Calculated properties

Compound; Space group; System; Theory; Remark; Result; lab value
magnesium vanadium oxide MgVO₃; Cmcm, No. 63; (010)-oriented surface, 10.1 Å thick; HSE12s; -; electron affinity χ 2.96 eV; -
SrLi₂SiO₄; I4̄2m, No. 121; -; DD-r2SCANH; -; "calculated largest energy gap near the Fermi level 8.767 eV; calculated HOMO-LUMO energy gap ΔE_HL 8.767 eV"; -
Ga2AlP2As; P3m1; S substituting for P (site 3 of 4), 1 in 12; DFT (r2SCAN); -; calculated HOMO-LUMO energy gap ΔE_HL 0.000 eV; -
intermetallic VRuCoNi; Pmmm, No. 47; neutral Ni vacancy, 32-atom cell, chemical potentials of the pure elements; SevenNet-l3i5 (machine-learned potential); -; E_form 1.58 eV; -
Sn₄Sc₄Mg₄PN₁₁; P1, No. 1; dopant pair: middle; DD-r2SCANH; doubtful: the cells may differ in a second way, such as a distortion that only some of them made, so their differences needn't come from the stated change; "calculated largest energy gap near the Fermi level 3.267 eV; calculated HOMO-LUMO energy gap ΔE_HL 3.267 eV"; -
stannite SnCdCu₂Te₄; -; -; DFT (r2SCAN); -; "calculated largest energy gap near the Fermi level 0.451 eV; calculated HOMO-LUMO energy gap ΔE_HL 0.176 eV"; -
intermetallic Ca₂Ir₂Ni; Immm, No. 71; (100)-oriented surface, 6.5 Å thick; DFT (LDA); -; γ_surf 2.00 J m⁻²; -
intermetallic BaPtIn₃; P4/nmm, No. 129; neutral In vacancy (next to 4 Pt), 30-atom simulation cell; rMS-RPBEl; -; mean density of states in a window of roughly ±0.4 eV centred on E_F 0.478 states/eV per atom; -
Pb2SnSTe2; P-3m1; (11-20) surface, 6.6 Å film; DFT (LDA); -; work function 4.48 eV; -
Ga₂CuAgTe₃Se; P1, No. 1; -; DFT (PBEsol); -; average volume per atom 26.8 Å^3/atom; -
intermetallic Hf₅AlPb₂; I4/mcm, No. 140; (101)-oriented surface, 9.8 Å thick; HSE03; -; mean density of states in a window of roughly ±0.2 eV centred on E_F 0.778 states/eV per atom; -
titanium niobium germanide TiNb₄Ge₃; I4/mcm, No. 140; (101)-oriented surface, 11.2 Å thick; DFT (PBEsol); -; γ_surf 2.09 J m⁻²; -
Cu₂AgSbTe₄; I4̄2m, No. 121; I substitutional on Te, sublattice concentration 1/20; DFT (r2SCAN); -; "cell length a 6.201 Å; cell parameter along the c axis 12.37 Å; average distance from the impurity site to the 4 nearest atoms 2.896 Å; relative change in mean atomic volume 0.581 %"; -
alpha-NbO2; I41/a; neutral O vacancy (site 3 of 4), 48-atom cell; DFT (PBEsol); -; "calculated largest energy gap near the Fermi level 0.329 eV; calculated HOMO-LUMO energy gap ΔE_HL 0.329 eV"; undoped NbO2 (I41/a): band gap 0.88 eV
1T-HfTe2; P-3m1; Sb substituting for Hf, 1 in 9; rev-vdW-DF2; doubtful; ΔE_sub 2.58 eV; -
BiNiAsO₅; P1̄, No. 2; neutral Bi vacancy, 32-atom cell, chemical potentials of the pure elements; TM; doubtful: it includes the strain energy of another functional's geometry; E_form 5.00 eV; -
ordered Sn₀.₂₅Si₀.₇₅O₂; P4̄m2, No. 115; -; LAK; -; electron effective mass 0.69 m_e; -
intermetallic Sc₃Au₂Ga₄; C2/m, No. 12; (001)-oriented surface, 7.3 Å thick; HSE12s; -; mean density of states in a window of roughly ±0.2 eV centred on E_F 0.441 states/eV per atom; -
Ag3AsO4; R3c; -; hybrid DFT (HSE06); doubtful; ΔH_f -0.71 eV per atom; Ag3AsO4 (P-43n): formation enthalpy -634.3 kJ/mol (298 K)
VIr2Se6; C2/m; -; PBEsol+DMFT; -; "largest persistent d-electron local moment in the paramagnet 1.513 μB; largest equal-time local magnetic moment of any d shell 2.259 μB; m*/m_band 2.520"; -
intermetallic Ti₄MnRh₃; P4/mmm, No. 123; (110)-oriented surface, 4.2 Å thick; DFT (PBEsol); -; mean density of states in a window of roughly ±0.2 eV centred on E_F 0.907 states/eV per atom; -
zirconium tin telluride ZrSnTe₄; Cmc2₁, No. 36; -; r2SCAN+rVV10; -; electron effective mass 0.37 m_e; -
Ba2SrPd9; C2/m; neutral Ba vacancy, 36-atom cell; HISS; doubtful: the average over energy may be far from the value at the Fermi level itself, and can even change the other way; mean density of states in a window of roughly ±0.4 eV centred on E_F 0.581 states/eV per atom; -
In₂ZnS₂Se₂; P1, No. 1; Cd substitutional on Zn, sublattice concentration 1/5; hybrid DFT (HSE06); -; "calculated largest energy gap near the Fermi level 2.193 eV; calculated HOMO-LUMO energy gap ΔE_HL 2.193 eV"; -
silver tin antimonide Ag₁₂SnSb₃; Fmm2, No. 42; -; GAM; doubtful: it includes the strain energy of another functional's geometry; ΔH_f 0.01 eV per atom; -
intermetallic Fe₂Co₂Ni; R3m, No. 160; (112̄0)-oriented surface, 4.9 Å thick; DFT (PBEsol); -; γ_surf 2.75 J m⁻²; -
BaCa2ZnSe4; Cmcm; Lu substituting for Ba, 25% Lu; LDA+U; doubtful; "total magnetization of the cell 0.002 μB; highest spin magnetic moment among all atomic sites 0.000 μB"; -
chalcopyrite-type ZnSiP₂; -; -; HISS; -; "calculated largest energy gap near the Fermi level 2.283 eV; calculated HOMO-LUMO energy gap ΔE_HL 2.283 eV"; band gap 2.17 eV (chalcopyrite)
tantalum chromium sulfide Ta₂CrS₆; C2/m, No. 12; -; r2SCAN+rVV10; -; "mean density of states in a window of roughly ±0.4 eV centred on E_F 0.261 states/eV per atom; spin polarization ratio near the Fermi energy -36.58 %; highest spin magnetic moment among all atomic sites 2.647 μB"; -
lanthanum yttrium copper silicide LaYCu₂Si₂; P3̄m1, No. 164; (112̄0)-oriented surface, 6.2 Å thick; PET-OMat-S (machine-learned potential); doubtful: the cells may differ in a second way, such as a distortion that only some of them made, so their differences needn't come from the stated change; γ_surf 1.41 J m⁻²; -
lanthanum yttrium tin oxide La₂Y₂Sn₂O; I4/mmm, No. 139; neutral Sn vacancy, 35-atom simulation cell; hybrid DFT (HSE06); -; mean density of states in a window of roughly ±0.4 eV centred on E_F 0.714 states/eV per atom; -
SrAu6Si; R-3m; (11-20) surface, 10.1 Å film; DFT (r2SCAN); -; mean density of states in a window of roughly ±0.2 eV centred on E_F 0.279 states/eV per atom; -